Computed values

compound & space group & system & theory & result \\
\hline
(11$\bar{2}$0)-oriented Al$_3$Cu$_3$Ni surface & No. 160 & 4.0 Å thick film & r2SCAN & nearest-neighbor distance averaged over all atoms 2.449 angstrom; extent of the slab's atomic coordinates along the surface normal 2.870 angstrom; minimum distance between any two atoms 2.379 angstrom \\
(100)-oriented Ni$_2$PtW surface & No. 119 & 7.3 Å thick film & r2SCAN & nearest-neighbor distance averaged over all atoms 2.495 angstrom; extent of the slab's atomic coordinates along the surface normal 5.489 angstrom; minimum distance between any two atoms 2.425 angstrom \\
Ta3Nb3Pt2 & R32 & (10-10) surface, 6.3 Å film & r2SCAN & nearest-neighbor distance averaged over all atoms 2.656 angstrom; extent of the slab's atomic coordinates along the surface normal 4.961 angstrom; minimum distance between any two atoms 2.617 angstrom \\
Zn2WMoN4 & P-6m2 & (11-20) surface, 7.2 Å film & r2SCAN & nearest-neighbor distance averaged over all atoms 1.912 angstrom; extent of the slab's atomic coordinates along the surface normal 6.586 angstrom; minimum distance between any two atoms 1.826 angstrom \\
(111)-oriented Rh$_6$Mg$_2$C surface & No. 225 & 13.6 Å thick film & r2SCAN & nearest-neighbor distance averaged over all atoms 2.177 angstrom; extent of the slab's atomic coordinates along the surface normal 11.47 angstrom; minimum distance between any two atoms 1.994 angstrom \\
(10$\bar{1}$0)-oriented AlCu$_2$IrSc$_4$ surface & No. 166 & 6.6 Å thick film & r2SCAN & nearest-neighbor distance averaged over all atoms 2.651 angstrom; extent of the slab's atomic coordinates along the surface normal 5.390 angstrom; minimum distance between any two atoms 2.488 angstrom \\
(100)-oriented W$_8$V surface & No. 139 & 4.7 Å thick film & r2SCAN & nearest-neighbor distance averaged over all atoms 2.521 angstrom; extent of the slab's atomic coordinates along the surface normal 2.983 angstrom; minimum distance between any two atoms 2.333 angstrom \\
(100)-oriented SnCdNaKS$_4$ surface & No. 82 & 17.4 Å thick film & HSE06 & nearest-neighbor distance averaged over all atoms 2.555 angstrom; extent of the slab's atomic coordinates along the surface normal 16.63 angstrom; minimum distance between any two atoms 2.314 angstrom \\
PtPdZn4 & - & (100) film, about 8 Å thick (on the ordered crystal's own axes), with Mg for the outermost Zn & PBEsol & nearest-neighbor distance averaged over all atoms 2.678 angstrom; vertical height h between the lowest and highest atoms 6.889 angstrom; separation between a replacement atom and the closest atom in the rest of the thin film 2.699 angstrom \\
(010)-oriented Zn$_3$MgSeTe$_3$ surface & No. 8 & 8.5 Å thick film & HSE06 & nearest-neighbor distance averaged over all atoms 2.541 angstrom; extent of the slab's atomic coordinates along the surface normal 7.192 angstrom; minimum distance between any two atoms 2.389 angstrom \\
(110)-oriented AlRbO$_2$ surface & No. 122 & 4.0 Å thick film & HSE06 & nearest-neighbor distance averaged over all atoms 1.984 angstrom; extent of the slab's atomic coordinates along the surface normal 2.852 angstrom; minimum distance between any two atoms 1.653 angstrom \\
(100)-oriented Pt$_2$GeSn surface & No. 59 & 4.0 Å thick film & r2SCAN & nearest-neighbor distance averaged over all atoms 2.541 angstrom; extent of the slab's atomic coordinates along the surface normal 3.085 angstrom; minimum distance between any two atoms 2.498 angstrom \\
(010)-oriented Au$_2$Rb$_2$SeTe surface & No. 38 & 10.5 Å thick film & HSE06 & nearest-neighbor distance averaged over all atoms 2.807 angstrom; extent of the slab's atomic coordinates along the surface normal 7.433 angstrom; minimum distance between any two atoms 2.440 angstrom \\
(100)-oriented Al$_2$ZnPtCa surface & No. 107 & 6.2 Å thick film & r2SCAN & nearest-neighbor distance averaged over all atoms 2.596 angstrom; extent of the slab's atomic coordinates along the surface normal 4.115 angstrom; minimum distance between any two atoms 2.411 angstrom \\
(101)-oriented In$_4$Pt surface & No. 125 & 8.5 Å thick film & PBEsol & nearest-neighbor distance averaged over all atoms 2.717 angstrom; extent of the slab's atomic coordinates along the surface normal 7.144 angstrom; minimum distance between any two atoms 2.682 angstrom \\
(100)-oriented Zn$_3$Hg$_2$Se$_5$ surface & No. 44 & 6.2 Å thick film & HSE06 & nearest-neighbor distance averaged over all atoms 2.465 angstrom; extent of the slab's atomic coordinates along the surface normal 4.617 angstrom; minimum distance between any two atoms 2.399 angstrom \\
(110)-oriented Ga$_2$CuPd$_3$ surface & No. 123 & 4.4 Å thick film & r2SCAN & nearest-neighbor distance averaged over all atoms 2.577 angstrom; extent of the slab's atomic coordinates along the surface normal 2.440 angstrom; minimum distance between any two atoms 2.547 angstrom \\
ZnBeTe$_2$ & - & (010) surface slab, thickness ≈ 8 Å, indexed as {11-20} in the underlying hexagonal cell, Se substituted for the outermost Te & PBEsol & nearest-neighbor distance averaged over all atoms 2.337 angstrom; vertical height h between the lowest and highest atoms 6.250 angstrom; separation between a replacement atom and the closest atom in the rest of the thin film 2.129 angstrom \\
(110)-oriented W$_4$V$_5$Ta surface & No. 123 & 8.7 Å thick film & r2SCAN & nearest-neighbor distance averaged over all atoms 2.581 angstrom; extent of the slab's atomic coordinates along the surface normal 6.428 angstrom; minimum distance between any two atoms 2.529 angstrom \\
(110)-oriented RuOsP$_4$ surface & No. 10 & 7.5 Å thick film & r2SCAN & nearest-neighbor distance averaged over all atoms 2.252 angstrom; extent of the slab's atomic coordinates along the surface normal 5.703 angstrom; minimum distance between any two atoms 2.229 angstrom \\
(100)-oriented Zn$_5$Ag$_2$Rh surface & No. 139 & 9.8 Å thick film & r2SCAN & nearest-neighbor distance averaged over all atoms 2.609 angstrom; extent of the slab's atomic coordinates along the surface normal 8.097 angstrom; minimum distance between any two atoms 2.490 angstrom \\
SnIn$_2$SrO$_6$ & - & (11$\bar{2}$0) surface slab, approximately 11 Å thick, indexed in the ordered unit cell, with S on the outermost O sites & PBEsol & nearest-neighbor distance averaged over all atoms 2.155 angstrom; vertical height h between the lowest and highest atoms 11.66 angstrom; separation between a replacement atom and the closest atom in the rest of the thin film 2.392 angstrom \\
CuAl2Se3I & Cm & (010) surface, 5.8 Å film & r2SCAN & nearest-neighbor distance averaged over all atoms 2.335 angstrom; extent of the slab's atomic coordinates along the surface normal 5.397 angstrom; minimum distance between any two atoms 2.251 angstrom \\
Hf4ZrRh & P4/mmm & (110) surface, 9.1 Å film & r2SCAN & nearest-neighbor distance averaged over all atoms 2.844 angstrom; extent of the slab's atomic coordinates along the surface normal 6.764 angstrom; minimum distance between any two atoms 2.690 angstrom \\
(100)-oriented CuAuSrSi$_2$ surface & No. 119 & 4.2 Å thick film & r2SCAN & nearest-neighbor distance averaged over all atoms 2.513 angstrom; extent of the slab's atomic coordinates along the surface normal 2.460 angstrom; minimum distance between any two atoms 2.360 angstrom \\
CsScS2 & R3m & (11-20) surface, 13.4 Å film & HSE06 & nearest-neighbor distance averaged over all atoms 2.721 angstrom; extent of the slab's atomic coordinates along the surface normal 13.52 angstrom; minimum distance between any two atoms 2.412 angstrom \\
YFe2BSi & I4mm & (100) surface, 5.6 Å film & r2SCAN & nearest-neighbor distance averaged over all atoms 2.253 angstrom; extent of the slab's atomic coordinates along the surface normal 3.995 angstrom; minimum distance between any two atoms 2.064 angstrom \\
(001)-oriented RhV surface & No. 10 & 19.5 Å thick film & r2SCAN & nearest-neighbor distance averaged over all atoms 2.543 angstrom; extent of the slab's atomic coordinates along the surface normal 17.34 angstrom; minimum distance between any two atoms 2.491 angstrom \\
Y5PtAu4 & P4/mmm & (110) surface, 7.5 Å film & r2SCAN & nearest-neighbor distance averaged over all atoms 2.975 angstrom; extent of the slab's atomic coordinates along the surface normal 5.099 angstrom; minimum distance between any two atoms 2.804 angstrom \\
(11$\bar{2}$0)-oriented HgGeS surface & No. 156 & 8.9 Å thick film & r2SCAN & nearest-neighbor distance averaged over all atoms 2.492 angstrom; extent of the slab's atomic coordinates along the surface normal 7.404 angstrom; minimum distance between any two atoms 2.288 angstrom \\
Ag2CdSiSeTe3 & Cm & (010) surface, 8.8 Å film & HSE06 & nearest-neighbor distance averaged over all atoms 2.544 angstrom; extent of the slab's atomic coordinates along the surface normal 8.780 angstrom; minimum distance between any two atoms 2.377 angstrom \\
Nb5GaSn2 & C2/c & (001) surface, 11.5 Å film & r2SCAN & nearest-neighbor distance averaged over all atoms 2.724 angstrom; extent of the slab's atomic coordinates along the surface normal 10.09 angstrom; minimum distance between any two atoms 2.610 angstrom \\